Computed values

Q: What does transition-state theory on optB88-vdW//r2SCAN+rVV10 give for the reaction O-H* + HfCl4 → O-HfCl3* + HCl at a full inhibitor layer of butyl(dimethylamino)dimethylsilane (bound by SiMe2(nBu)(NMe2) + H* → SiC6H15* + C2H7N; 2.5 per nm²) on OH-terminated amorphous HfO2 (6.7 OH nm⁻²) (surface cell area 1.19 nm², p = 10 Pa) (remark: not checked against measurements; from a constrained structure, not a true saddle; one patch of a glass that a learned potential made; the top may be a constrained point on the way into the layer; with estimated vibrations)?
A: The log10[k(250 °C)/s⁻¹] for the adsorbed precursor state reacting is -6.6.